r2SCAN ΔSCF on r2SCAN+rVV10 geometries gives a surface Hf atom (bonded to 6 O, and to Cl of the adsorbate; 1.9 Å below the adsorbate-free surface's top heavy atom; one of 2 alike) beside intact adsorbed SnCl4 on hydroxylated (-111) face of monoclinic-phase HfO2 bearing 2.3 terminal and 2.3 bridging OH groups per square nanometer (coverage = 0.76/nm2) (remark: its lab check passed, but had no case like this; its calibration, in a metal, may not carry over; a bond of the surface opens; less sure for a transition metal in a compound) a core-level Hf 4f7/2 binding energy (from the vacuum level of the adsorbate-free surface, calibrated to one measured line) of 21.33 eV.

r2SCAN ΔSCF on r2SCAN+rVV10 geometries predicts that a Hf atom (in C6H17HfN3; bonded to 3 N, and to 2 N of the surface) of reacted Hf(NMe2)4 (split into C6H17HfN3 (on N and Si), H (on N) and C2H6N (on Si)) on bare β-Si3N4 (10-10) surface (coverage = 0.76/nm2) (remark: its lab check passed, but had no case like this; its calibration, in a metal, may not carry over; other products may be lower; less sure, as electrons probably drifted into a level that the hole pulls down; less sure for a transition metal in a compound) has a core-level Hf 4f7/2 binding energy (from the vacuum level of the adsorbate-free surface, calibrated to one measured line) of 22.08 eV.

HSE06 ΔSCF on r2SCAN+rVV10 geometries predicts that a Hf atom (bonded to 4 N, and to N of the surface) of intact adsorbed Hf(NMe2)4 on (NH2 + H)/AlN(10-10) (one Al-NH2 bond per top Al, one N-H bond per top N) (coverage = 1.08/nm2) (remark: its lab check passed, but had no case like this; its calibration, in a metal, may not carry over; less sure for a transition metal in a compound) has a core-level Hf 4f7/2 binding energy (from the vacuum level of the adsorbate-free surface, calibrated to one measured line) of 18.92 eV.